First-principles data

According to DFT-r2SCAN, Y2O3 (space group R-3c) has a lattice constant a of 5.783 Å and a lattice constant c of 15.08 Å.